| Compound | Space group | Case | Method | Remark | Result |
|---|---|---|---|---|---|
| half-Heusler LuNiSb | F4̄3m, no. 216 | free carriers (electrons) | HSE06+SOC | - | maximum PF/τ at 300 K 21 ×10¹⁰ W/(m K² s); maximum PF/τ at 600 K 52 ×10¹⁰ W/(m K² s); maximum PF/τ at 900 K 87 ×10¹⁰ W/(m K² s) |
| Al₂SbAs | P4̄m2, no. 115 | - | r2SCAN+rVV10 and r2SCAN | signs depend on the cell's orientation | piezoelectric charge constant (d15) -1.8 pC/N; piezoelectric charge constant (d31) -0.8 pC/N |
| NaCl-type ErBi | - | - | HSE06 | - | relaxation-time-normalized electrical conductivity of the undoped crystal at 300 K 110 ×10¹⁸ per Ω m s; relaxation-time-normalized electrical conductivity of the undoped crystal at 600 K 110 ×10¹⁸ per Ω m s; relaxation-time-normalized electrical conductivity of the undoped crystal at 900 K 120 ×10¹⁸ per Ω m s |
| MnC6O6N2H6S2F6 | P-1 | - | r2SCAN+U+rVV10 and HSE06 | - | high-frequency relative permittivity 2.22; ε0 − ε∞ 1.41; real part of the refractive index 1.49; double refraction 0.106; electronic zero-frequency reflectivity R(0) 0.039; electronic part of the polarisability (αel) 23.3 Å³ per formula unit |